According to r2SCAN+rVV10, the reaction Al(CH3)3(g) → Al(CH3)2* + CH3* (dissociative adsorption; Al(CH3)2 goes to the Sb atom and CH3 to the Al atom) at two bonded surface atoms (bare Al and bare Sb) on clean AlSb (110) (lateral cell area of 1.61 nm²) (remark: not checked against measurements) has a binding energy before reaction (negative if bound) of -1.21 eV and an overall reaction energy, from the separated reactants to the product of -1.38 eV.
At the HSE06-D3(BJ)//r2SCAN+rVV10 level, the reaction O-H* + W(NtBu)2(NMe2)2 → O-W(NtBu)2(NMe2)* + HNMe2 (first ligand exchange) on amorphous InGaZnO4 with 6.9 OH per nm² (1.16 nm² cell) (remark: not checked against measurements; one patch of a glass that a learned potential made) shows an initial-state adsorption energy ΔE_ads (negative if energetically favourable) of -1.48 eV, a reaction energy after byproduct desorption, relative to the separated reactants of -1.49 eV, an energy of the separated products relative to the separated reactants for the best site identified of -1.63 eV, a pre-desorption reaction energy E_rxn (vs. separated reactants) of -2.00 eV and a desorption energy E_des of the gaseous product of 0.51 eV.
At the rev-vdW-DF2//r2SCAN+rVV10 level, the etch step (*Ge)GeH(OH)2 + HCl(g) → *GeH + GeHCl(OH)2(g) (HCl breaking the last Ge-Ge back bond) on Ge(111), with one H on each top Ge atom (1.25 nm² cell) (remark: not checked against measurements) shows a binding energy of the reactant to the surface (negative if bound) of -0.37 eV, a reaction energy ΔE_r (free reactants → free products) of -0.08 eV, an energy change on forming the adsorbed products from the separated reactants of -0.31 eV and a desorption energy of the gas-phase product of 0.23 eV.
According to RPBE//r2SCAN+rVV10, the reaction N-Ga(NMe2)2* + NH3 → N-Ga(NH2)(NMe2)* + HNMe2 (co-reactant's ligand exchange; following N-H* + Ga(NMe2)3 → N-Ga(NMe2)2* + HNMe2; the grafted Ga is bonded to one NH and one NH2 of the surface) on (10-10) surface of GaN with one NH2 group on each outermost gallium atom and one hydrogen atom on each outermost nitrogen atom (lateral cell size 0.99 nm²) (remark: not checked against measurements) has an initial-state adsorption energy ΔE_ads (negative if energetically favourable) of -0.18 eV, a reaction energy after byproduct desorption, relative to the separated reactants of 0.21 eV, an energy of the separated products relative to the separated reactants for the best site identified of -0.48 eV, a pre-desorption reaction energy E_rxn (vs. separated reactants) of 0.07 eV and a desorption energy E_des of the gaseous product of 0.14 eV.
At the HSE06-D3(BJ)//r2SCAN+rVV10 level, the etch step (*O)2SiF2 + H(g) → (*O)SiHF2 + *O• (H• breaking the Si-O back bond, from the Si side) on F-terminated α-quartz SiO2(0001) (9.7 F/nm²) (1.44 nm² slab model) (remark: not checked against measurements) shows a binding energy of the reactant to the surface (negative if bound) of -0.02 eV and an energy of the product state with respect to the non-interacting reactants of 1.94 eV.
According to RPBE//r2SCAN+rVV10, the ligand transfer O* + CH3COCl → O-CO(CH3)* + Cl*, which hands Cl to a top Mo atom (originally bonded to 6 O) on adsorbate-free α-MoO3(010) (A = 1.29 nm² per surface cell) (remark: not checked against measurements; the slab may be too thin) has an initial-state adsorption energy E_ads (negative values indicate binding) of 0.29 eV and a reaction energy ΔE_r from the isolated reactants to the product of 1.58 eV.
At the r2SCAN+rVV10 level, the reaction Si-H* + Zr(NMe2)4 → Si-Zr(NMe2)3* + HNMe2 (ligand exchange on a hydrogen-ended surface) on H-terminated Si(111) (one H per surface Si atom) (lateral cell size 1.15 nm²) (remark: not checked against measurements) shows an initial-state adsorption energy ΔE_ads (negative if energetically favourable) of -0.62 eV, a reaction energy after byproduct desorption, relative to the separated reactants of -0.23 eV, a pre-desorption reaction energy E_rxn (vs. separated reactants) of -0.57 eV and a desorption energy E_des of the gaseous product of 0.34 eV.
At the RPBE//r2SCAN+rVV10 level, the ligand transfer O* + COCl2 → O-COCl* + Cl*, which hands Cl to a top Sn atom (originally bonded to 5 O) on bare rutile SnO2(110) (1.29 nm² cell) (remark: not checked against measurements; sensitive to the slab's thickness) shows an initial-state adsorption energy E_ads (negative values indicate binding) of 0.22 eV, a reaction energy ΔE_r from the isolated reactants to the product of -1.40 eV and an E_rxn at the lowest-energy site found, separated reactants → product of -1.52 eV.
According to HSE06-D3(BJ)//r2SCAN+rVV10, the etch step *TiBr3 + HBr(g) → *TiBr3-Br + H (on 1 O), where Br is shared with Ti (HBr splitting its H-Br bond; once the site has reacted with 3 HBr) on bare anatase TiO2(001) (1.28 nm² cell) (remark: not checked against measurements; the surface is metastable, as it has a lower form) has an initial-state adsorption energy E_ads (negative values indicate binding) of -0.66 eV.
At the r2SCAN+rVV10 level, the etch step (*N)2(*NH)SiH + H2O(g) → (*N)2SiH(OH)···*NH2 (H2O adding across the Si-N back bond (to *NH)) on β-Si3N4(0001) with 6.0 Si-H and 6.0 NH per nm² (1.50 nm² cell) (remark: not checked against measurements) shows a binding energy of the reactant to the surface (negative if bound) of -0.42 eV and an energy of the product state with respect to the non-interacting reactants of 0.52 eV.
At the r2SCAN+rVV10 level, the ligand transfer F* + HBr → Br* + HF, which hands Br to a top In atom (originally bonded to 3 O and 3 F) on fluorinated bixbyite In2O3(111), with 3.4 F per nm² (1.78 nm² cell) (remark: not checked against measurements; the reagent may bind far more strongly at the surface's O) shows an initial-state adsorption energy E_ads (negative values indicate binding) of -0.27 eV.
At the rev-vdW-DF2//r2SCAN+rVV10 level, the reaction O-H* + MoO2Cl2 → O-MoO2Cl* + HCl (first ligand exchange) on (-111) surface of monoclinic ZrO2, hydroxylated with 2.3 terminal and 2.3 bridging OH plus 2.3 H2O per nm² (lateral cell size 1.33 nm²) (remark: not checked against measurements; includes a rearrangement of the surface; other bonds change too) shows an initial-state adsorption energy ΔE_ads (negative if energetically favourable) of -1.89 eV.
At the HSE06-D3(BJ)//r2SCAN+rVV10 level, the etch step H2O2(g) → H2O (near the surface, with no covalent bond to it) + O (on its neighbour Si and a further Si), with the surface's Si-Si parted (the first reaction of H2O2 near the Ge-Si back bond of (*Si)2(*SiH)GeH) on H-terminated Si0.5Ge0.5(100)-(2×1) surface with one H per dimer atom (near the site: one Si atom starts bonded to Si at 2.35, Ge at 2.38, Ge at 2.40, Ge at 2.41 Å, 1.22 nm² cell) (remark: not checked against measurements; one random arrangement of the alloy) shows an initial-state adsorption energy E_ads (negative values indicate binding) of -0.27 eV and a reaction energy ΔE_r from the isolated reactants to the product of -4.91 eV.
At the r2SCAN+rVV10 level, the reaction NH3(g) + C2H5* → NH2* + C2H6(g) (exchange with a surface group; the molecule's H atom bonds to the surface group's C atom, and the rest of the molecule stays on the surface) at a surface In atom on InN(0001) with co-adsorbed H on surrounding sites (H on 3 of every 4 surface atoms, including a neighbouring In, 1.30 nm² slab cell) (remark: not checked against measurements) shows a binding energy before reaction (negative if bound) of -1.58 eV, a net reaction energy including product desorption, from separated reactants to separated products of -0.78 eV and a pre-desorption reaction energy, from separated reactants to adsorbed products of -0.65 eV.
At the rev-vdW-DF2//r2SCAN+rVV10 level, the reaction BCl3 → BCl2* + Cl* (dissociative adsorption) on uncovered Ta(110) surface (lateral cell area of 1.23 nm²) (remark: not checked against measurements) shows a binding energy before reaction (negative if bound) of -2.18 eV, an overall reaction energy, from the separated reactants to the product of -3.37 eV and an energy of reaction from isolated reactants to product, at the best site identified of -3.57 eV.
At the HSE06-D3(BJ)//r2SCAN+rVV10 level, the reaction PH2C(CH3)3(g) → PHC(CH3)3* + H* (dissociative adsorption; PHC(CH3)3 goes to the In atom and H to the As atom) at two bonded surface atoms (bare In and bare As) on clean InAs (110) (lateral cell area of 1.57 nm²) (remark: not checked against measurements) shows a binding energy before reaction (negative if bound) of -1.30 eV and an overall reaction energy, from the separated reactants to the product of -0.75 eV.